Calculated properties

otherwise H-covered Si(001)-2×1, reaction Si2H6(g) → Si2H5* + H* (dissociative adsorption) at the two atoms of one dimer (bare Si and bare Si), 2.36 nm² cell / transition-state theory on HSE06-D3(BJ)//r2SCAN+rVV10 (remark: r2SCAN+rVV10 missed its lab check on barriers) / log10(k/s⁻¹) from the adsorbed state at 800 °C: 11.5 / log10(k/s⁻¹) from the adsorbed state at 1000 °C: 11.7